At the r2SCAN+rVV10 level, orthorhombic Pb$_{3}$SeO$_{6}$ in #63 (remark: doubtful) shows a hole mass (harmonic mean over directions) of 4.148 m_e.
According to DFT (PBE), YSc2GaN4 in R-3m (R-3m order with 20% unlike pairs) has a hole mass (harmonic mean over directions) of 0.639 m_e and an energy relative to the R3m order with 20% unlike pairs of 0.396 meV/atom.
At the DFT (PBEsol) level, orthorhombic Sn$_{2}$PbSrO$_{6}$ in #25 (remark: doubtful) shows a hole mass (harmonic mean over directions) of 1.637 m_e.
According to PBE+D3(BJ), rhombohedral Al$_{2}$GaInO$_{6}$ in #146 (-1% biaxial strain in the (10-10) plane) (remark: doubtful) has a hole mass (harmonic mean over directions) of 1.894 m_e.
According to PBE+D3, orthorhombic AlTlMg$_{2}$Cl$_{8}$ in #65 (at 2 GPa) (remark: doubtful) has a hole mass (harmonic mean over directions) of 0.595 m_e.
According to DFT-LDA, rhombohedral Cd$_{2}$SiGeO$_{6}$ in #146 (remark: doubtful) has a hole mass (harmonic mean over directions) of 2.259 m_e.
According to rSCAN, cubic TiSrO$_{3}$ in #221 (at 5 GPa) (remark: doubtful) has a hole mass (harmonic mean over directions) of 1.137 m_e.
According to WC, trigonal Mg$_{3}$Cd$_{3}$SSe$_{5}$ in #156 has a hole mass (harmonic mean over directions) of 0.413 m_e.
At the DFT (PBEsol) level, maricite MnNaPO$_{4}$ in #62 (-1.5% biaxial strain in the (100) plane) (remark: not the ground state; doubtful) shows a hole mass (harmonic mean over directions) of 4.386 m_e.
According to DFT-LDA, monoclinic PtHfS$_{4}$ in #10 (+0.8% uniaxial strain along [001]) (remark: doubtful) has a hole mass (harmonic mean over directions) of 0.588 m_e.
At the DFT-LDA level, Pb2Se2VO8Cl in P21 (at 2 GPa) shows a hole mass (harmonic mean over directions) of 2.552 m_e.
According to DFT (PBE), Li8PbO6 in R-3 (+0.8% uniaxial strain along [0001]) (remark: doubtful) has a hole mass (harmonic mean over directions) of 1.530 m_e.
According to DFT (PBE), BaZrO2Cl2 in P4mm (at 4 GPa) (remark: doubtful) has a hole mass (harmonic mean over directions) of 1.525 m_e.
At the DFT-LDA level, hexagonal Al$_{2}$NP in #187 shows a hole mass (harmonic mean over directions) of 1.102 m_e.
At the DFT (PBEsol) level, tetragonal SnSrN$_{2}$ in #129 (at 20 GPa) (remark: doubtful) shows a hole mass (harmonic mean over directions) of 0.891 m_e.
According to RPBE+D4, luzonite-type Ga$_{0.75}$Al$_{0.25}$As (+2.4% biaxial strain in the (001) plane) has a hole mass (harmonic mean over directions) of 0.121 m_e, an energy relative to the unstrained cell of 8.283 meV/atom and a mean in-plane stress, positive in tension of 2.413 GPa.